compound & space group & system & method & change of the net moment by a vacancy [μB] \\
\hline
GaZr$_4$N$_4$ & Cmcm, orthorhombic & neutral Ga vacancy (VGa) & r²SCAN & 0.00 \\
Sc$_2$V$_2$C$_3$ & C2/m, monoclinic & neutral C vacancy (Vac$_\text{C}$) & r²SCAN & 0.00 \\
double perovskite Ba$_2$ScTaO$_6$ & - & neutral O vacancy (VO) & r²SCAN & 0.00 \\
Zn2MnTe3 & Cmc21 & neutral Mn vacancy & r²SCAN & 3.44 \\
Mg$_{21}$Ti$_6$O$_{26}$ & Fm$\bar{3}$m, cubic & neutral O vacancy (VO) & r²SCAN & 0.00 \\
SrZrN$_2$ & P4/nmm, tetragonal & neutral N vacancy (VN) & r²SCAN & 0.00 \\
WNi$_{13}$Pd$_2$Al$_4$ & P4/m, tetragonal & neutral Al vacancy (VAl) & r²SCAN & 2.52 \\
Ta$_3$ZnN & Cmcm, orthorhombic & neutral N vacancy (VN) & r²SCAN & 0.00 \\